First-principles data

Crystal; Space group; System; measured; Theory; Remark; Result
D03 Fe3Ga; -; substitutional copper impurity at the iron site (next to 8 Fe), 1 of 24 replaced; -; GGA-PBEsol; -; substitution energy 0.49 eV
trigonal C3 Ta1 Ti2 (11-20) surface; P-3m1, No. 164; d_slab = 9.2 Å; -; optB88-vdW; -; calculated energy band gap 0.00 eV
Zr2Ni4InGa; P-3m1; (11-20) surface, 10.4 Å film; -; SOGGA; -; DOS within ~0.2 eV of E_F 0.777 states/eV per atom
hexagonal Cu3 Ga2 Y1; P6/mmm, No. 191; substitutional aluminum impurity at the gallium site, 1 of 12 replaced; -; GGA-PBEsol; -; DOS within ~0.4 eV of E_F 0.467 states/eV per atom
Ti4MoBi; C2/m; -; -; HSE06 hybrid DFT; -; DOS within ~0.4 eV of E_F 0.478 states/eV per atom
Ir7Ga; Fm-3m; -; -; DFT-LDA; -; DOS within ~0.4 eV of E_F 0.807 states/eV per atom
monoclinic Hf1 S2 Se2 Zr1; C2/m, No. 12; freestanding sheet, 3 ML; -; r2SCAN+rVV10; -; directionally averaged hole effective mass (harmonic mean) 0.233 m_0
cubic Cd1 Dy1 Ni4; F-43m, No. 216; substitutional yttrium impurity at the dysprosium site, 1 of 4 replaced; -; GGA-PBEsol; not the ground state; "DOS within ~0.4 eV of E_F 1.466 states/eV per atom; near-E_F spin polarization -50.45 %; net magnetic moment of the simulation cell (spin only) 15.98 μB; maximum site-projected spin moment 4.842 μB"
orthorhombic Cd2 Hg1 Se4 Zn1; Amm2, No. 38; neutral selenium vacancy (next to 2 Cd and 2 Zn), vs. pure elements, 32 atoms/cell; -; MACE-MPA-0+D3(BJ) (machine-learned potential); -; E_f 3.04 eV
hexagonal As4 Co6 Hf1; P-6m2, No. 187; substitutional bismuth impurity at the arsenic site (9-fold site), 1 of 12 replaced; -; DFT-LDA; -; "DOS within ~0.4 eV of E_F 0.759 states/eV per atom; net magnetic moment of the simulation cell (spin only) 0.010 μB; maximum site-projected spin moment 0.002 μB"
hexagonal Ga1 La1 Pd1; P-6m2, No. 187; neutral palladium self-interstitial, vs. pure elements, 36 atoms/cell; -; r2SCAN meta-GGA; doubtful; E_f 0.19 eV
HfRh6Si4; P-6m2; Ir substituting for Rh (5-fold site), 1 in 18; -; r2SCAN meta-GGA; -; substitution energy 0.24 eV
orthorhombic Ge1 Si1 Sn3; Imma, No. 74; -; -; PET-OMAD-S (machine-learned potential); -; formation energy 0.09 eV atom⁻¹
hexagonal Al5 Cu1 Y3; P-62m, No. 189; -; -; DFT-LDA; doubtful: it includes the strain energy of another functional's geometry; formation energy -0.51 eV atom⁻¹
orthorhombic Br2 I1 Zr1; Amm2, No. 38; substitutional chlorine impurity at the iodine site, 1 of 8 replaced; -; HISS; doubtful; calculated max. energy gap near E_F 1.279 eV
orthorhombic Mo1 Ta1 W6; Cmmm, No. 65; neutral tungsten vacancy (site 2 of 3), 32 atoms per supercell; -; GGA-PBEsol; -; DOS within ~0.4 eV of E_F 0.487 states/eV per atom
cubic In1 Pd3; Pm-3m, No. 221; -; -; v2-sregTM; -; DOS within ~0.4 eV of E_F 0.724 states/eV per atom
orthorhombic dicalcium cuprate; Immm, No. 71; substitutional tellurium impurity at the calcium site, 1 of 10 replaced; -; r2SCAN+SOC; -; DOS within ~0.4 eV of E_F 0.219 states/eV per atom
monoclinic manganese metagermanate; -; substitutional bismuth impurity at the germanium site, 1 of 8 replaced; -; GGA-PBEsol; not the ground state; calculated energy of the lowest unoccupied state relative to the highest occupied state 0.039 eV
triclinic Ba2 Bi1 Ir1 O6; P-1, No. 2; -; -; rev-vdW-DF2; -; magnetization M 0.20 μB per atom
triclinic Cd15 Mg6 Sb2 Te19; P1, No. 1; widely separated impurity pair; -; r2SCAN meta-GGA; -; shortest Sb–Sb distance 7.840 Å
cubic calcium gallate; Fd-3m, No. 227; -; -; RS-DDH; -; "calculated max. energy gap near E_F 5.482 eV; calculated energy of the lowest unoccupied state relative to the highest occupied state 5.482 eV"
hexagonal Ge1 Ni1 Pd1 (10-10) surface; P-62m, No. 189; d_slab = 10.8 Å; -; r2SCAN+rVV10; -; WF 4.72 eV
tetragonal Au1 Ga2 Pt2; P4/mbm, No. 127; -; -; r2SCAN+D3(BJ)-ATM; -; calculated energy band gap 0.00 eV
ferroelectric LiTaO3; R3c; Ni substituting for Ta, 1 in 8; -; GGA-PBEsol; -; "net magnetic moment of the simulation cell (spin only) 1 μB; maximum site-projected spin moment 0.274 μB"
rhombohedral As2 S1 Te2; R-3m, No. 166; freestanding sheet, 3 ML; -; r2SCAN+rVV10; -; CBM depth below vacuum 3.98 eV
rhombohedral Li1 S2 Sn1; R-3m, No. 166; neutral lithium vacancy, vs. pure elements, 28 atoms/cell; -; rev-vdW-DF2; doubtful: it includes the strain energy of another functional's geometry; E_f 2.26 eV
monoclinic Hg3 S4 Zn1; Cm, No. 8; -; -; r2SCAN+rVV10; doubtful: the gap is so narrow that the bands may be inverted; m_e* 0.04 m_0
orthorhombic Ge4 Nb1 Ta3 Y2; C222, No. 21; -; -; GGA-PBEsol; doubtful: it relaxed to a cell whose proportions differ from the given one's by over 8%; formation energy -0.60 eV atom⁻¹
monoclinic Mo1 Nb4 Si3; C2/c, No. 15; neutral niobium-on-molybdenum antisite defect, 32 atoms per supercell; -; r2SCAN meta-GGA; -; DOS within ~0.4 eV of E_F 0.542 states/eV per atom
A15 Fe; Pm-3n; -; Fe (γ, Fm-3m): ordered moment 0.7 μB (for Fe, neutron diffraction); r2SCAN meta-GGA; -; "DOS within ~0.4 eV of E_F 0.680 states/eV per atom; near-E_F spin polarization -62.74 %; maximum site-projected spin moment 2.828 μB"
rhombohedral Al3 Cu4 (11-20) surface; R3m, No. 160; d_slab = 4.1 Å; -; r2SCAN meta-GGA; -; "mean nearest-neighbor separation 2.473 Å; vertical distance between the film's topmost and bottommost nuclei 2.900 Å; minimum distance between any two atoms 2.321 Å"